With HSE06-D3(BJ)//r2SCAN+rVV10, we obtain for the reaction Si-H* + PCl3 → Si-PCl2* + HCl on Si(110) covered by a monolayer of hydrogen (one atom bound to each uppermost Si) (1.25 nm² surface unit cell) (remark: r2SCAN+rVV10 missed its lab check on barriers) an energy barrier with respect to the adsorbed state of 2.16 eV and a transition-state energy relative to the separated reactants of 1.75 eV.
Calculations on the reaction O-H* + O-Hf(NEtMe)3* → (O)2Hf(NEtMe)2* + HNEtMe (later ligand exchange; following O-H* + Hf(NEtMe)4 → O-Hf(NEtMe)3* + HNEtMe; the grafted Hf is bonded to two O and one OH of the surface) on hydroxylated monoclinic HfO$_{2}$(001) surface with a bridging OH density of 7.6 nm⁻² (surface cell area 1.06 nm²) with HSE06-D3(BJ)//r2SCAN+rVV10 (remark: r2SCAN+rVV10 missed its lab check on barriers) yield an activation energy barrier (E$_{a}$) of 0.44 eV, a reverse barrier from the adsorbed products of 1.23 eV and an overall reaction barrier, maximum energy rise from any state to a subsequent state, including product desorption of 1.23 eV.
Calculations on the reaction P-O + NH3 → P-NH2 + H-O of one molecule with one P-O bond in BPSG with an atomic ratio B:P:Si = 3:2:14 (modeled as Si$_{28}$B$_{6}$P$_{4}$O$_{75}$) (at one 1.58 Å bond picked for a low transition state and for a low product, with the attacked P bonded to 4 O, and the leaving O to 1 P and 1 Si at an angle of 122° to the bond) with PBE0-D3(BJ) on r2SCAN+rVV10 geometries (remark: barely checked against measurements; the glass is a bond-switching model; other bonds change too; probably about 0.2 eV too low, to judge by coupled cluster on molecules; includes the molecule's move from another atom, where it may react more easily) yield an E$_{TS}$ − E(lowest state of the molecule beside the bond) of 2.01 eV.
With HSE06-D3(BJ)//r2SCAN+rVV10, we obtain for the reaction C3H9Si* + H2O → C3H10OSi + H* at a full inhibitor layer of (dimethylamino)trimethylsilane (bound by SiMe3(NMe2) + H* → SiC3H9* + C2H7N; 3.0 per nm²) on hydroxylated monoclinic ZrO2(-111), with 4.5 bridging OH per nm² (1.33 nm² cell) (remark: r2SCAN+rVV10 missed its lab check on layers' densities and losses; a lower path may exist) an energy barrier with respect to the adsorbed state of 1.25 eV and a transition-state energy relative to the separated reactants of 0.51 eV.
With HSE06-D3(BJ)//r2SCAN+rVV10 with a CCSD(T) cluster correction, we obtain for the reaction SiH2CH3* + H* → SiH2* + CH4(g) (elimination from an adsorbed fragment; the group's CH3 leaves with the other site's H) at two bonded surface atoms (Ge-SiH2CH3 and Ge-H) on otherwise H-passivated Si(110) surface (1.25 nm² surface cell) (remark: not checked against measurements) an activation barrier (from the start of the path) of 2.85 eV.
With rev-vdW-DF2//r2SCAN+rVV10, we obtain for the etch step (*O)3TiF + HF(g) + H2O(g) → (*O)2TiF2···*OH + H2O(g) (HF adding across the Ti-O back bond, with H2O as the proton's relay; Ti in place of the reacting Si atom) on α-cristobalite SiO$_{2}$(101) surface with 4.9 single silanols/nm² (1.63 nm² supercell) (remark: r2SCAN+rVV10 missed its lab check on barriers; a lower adsorbed state, with the proton already passed, may exist) a reaction barrier measured from the adsorbed initial state of 0.19 eV.
Calculations on the reaction HfCl4 → HfCl3* + Cl* (dissociative adsorption) on bare β-Si3N4(0001) (1.50 nm² cell) with RPBE//r2SCAN+rVV10 (remark: r2SCAN+rVV10 missed its lab check on barriers; a higher saddle may lie on the way; other bonds change too; the saddle covers only a later part of the step) yield an E$_{a}$ from the start of the path of 1.51 eV, a transition-state energy relative to the separated reactants of -1.33 eV and a reverse activation energy of 2.14 eV.
With r2SCAN+rVV10, we obtain for the reaction BuSH → SBu* + H* (by S-H scission; BuSH = butanethiol) on clean (100) surface of TiC (1.21 nm² surface unit cell) (remark: this method missed its lab check on barriers) an energy barrier with respect to the adsorbed state of 0.32 eV and a transition-state energy relative to the separated reactants of -0.71 eV.
With r2SCAN+rVV10, we obtain for the reaction C6H17N2Si* + H2O → SiMe2(NMe2)2 + OH* at a full inhibitor layer of bis(dimethylamino)dimethylsilane (bound by SiMe2(NMe2)2 → SiC6H17N2* + ½ H2; 1.9 per nm²) on Ru (0001), bare (1.57 nm² surface unit cell) (remark: this method missed its lab check on layers' densities and losses; the reference surface relaxed to a lower form) an energy barrier with respect to the adsorbed state of 0.84 eV, a transition-state energy relative to the separated reactants of 0.38 eV, a ΔE, separated reactants → adsorbed products of -0.20 eV, a ΔE, separated reactants → separated products of 0.78 eV and an E$_{des}$ of the gaseous product of 0.98 eV.
With rev-vdW-DF2//r2SCAN+rVV10, we obtain for the reaction O-GaMe2* + H2O → O-GaMe(OH)* + CH4 (co-reactant's ligand exchange; following O-H* + GaMe3 → O-GaMe2* + CH4; the grafted Ga is bonded to one O and one OH of the surface) on hydroxylated β-Ga$_{2}$O$_{3}$(010) with 5.8 terminal and 5.8 bridging OH/nm² (surface cell area 1.37 nm²) (remark: r2SCAN+rVV10 missed its lab check on barriers) an activation energy with respect to the adsorbed reactant of 0.87 eV, a transition-state energy relative to the separated reactants of 0.11 eV and a reverse barrier from the adsorbed products of 1.25 eV.
With r2SCAN+rVV10, we obtain for the reaction Ga(CH3)3(g) → Ga(CH3)2* + CH3* (dissociative adsorption; Ga(CH3)2 goes to the P atom and CH3 to the In atom) at two bonded surface atoms (bare In and bare P) on pristine (110) facet of InP (1.47 nm² surface cell) (remark: this method missed its lab check on barriers) a ΔE‡ relative to the adsorbed reactants of 0.37 eV, a transition-state energy relative to the separated reactants of -0.88 eV and a reverse activation energy of 0.39 eV.
Calculations on the etch step *AlBr2 + *Br → AlBr3(g) (the Al is an adatom, and takes Br from the terrace) on (110) RuAl with 4.0 Br nm⁻² on its terrace (surface unit cell of 1.00 nm²) with rev-vdW-DF2//r2SCAN+rVV10 (remark: not checked against measurements; its electronic state is in doubt; r2SCAN+rVV10's magnetism here may be an artefact) yield a forward activation energy of 0.13 eV, a reverse barrier from the adsorbed products of 0.02 eV and an overall activation energy with desorption included, taken as the largest climb from any state to a later one of 2.55 eV.
Calculations on the reaction O-H* + Ru(EtCp)(NC4H4) → O-Ru(EtCp)* + pyrrole (Ru(EtCp)(NC4H4) = (ethylcyclopentadienyl)(pyrrolyl)ruthenium) on amorphous Ta2O5 with 4.7 OH per nm² (1.27 nm² cell) with optB88-vdW//r2SCAN+rVV10 (remark: r2SCAN+rVV10 missed its lab check on barriers; a lower path may exist; one patch of a glass that a learned potential made; the slab has a lower form) yield an energy barrier with respect to the adsorbed state of 1.18 eV and a transition-state energy relative to the separated reactants of -0.95 eV.
Calculations on the reaction SiH3(g) + H* → SiH4(g) (abstraction by a radical) at a surface C atom at a step's edge on step-and-terrace 4H-SiC(0001) surface, H-covered, with a step height of one bilayer (surface cell area 2.62 nm²) with ωB97M-V//r2SCAN+rVV10 (remark: r2SCAN+rVV10 missed its lab check on barriers; a barrierless path may exist) yield an activation energy with respect to the adsorbed reactant of 0.77 eV, a transition-state energy relative to the separated reactants of 0.54 eV, a reverse barrier from the adsorbed products of 0.33 eV and an overall reaction barrier, maximum energy rise from any state to a subsequent state, including product desorption of 0.77 eV.
Calculations on the reaction H2 → H* + H* (on the surface's metal atoms) on clean (100) surface of TiN (1.16 nm² surface unit cell) with optB88-vdW//r2SCAN+rVV10 (remark: r2SCAN+rVV10 missed its lab check on barriers) yield an energy barrier with respect to the adsorbed state of 1.26 eV and a transition-state energy relative to the separated reactants of 1.13 eV.
With r2SCAN+rVV10, we obtain for the reaction C2H5S* → C2H4 + SH* at a full inhibitor layer of ethanethiol (bound by EtSH → C2H5S* + ½ H2; 6.1 per nm²) on Cu (111), bare (1.48 nm² surface unit cell) (remark: this method missed its lab check on layers' densities and losses) a kinetic barrier of 1.74 eV, a reaction energy ΔE, products in the adsorbed state of 1.11 eV, a ΔE$_{rxn}$ (separated products) of 1.35 eV and an E$_{des}$ of the gaseous product of 0.24 eV.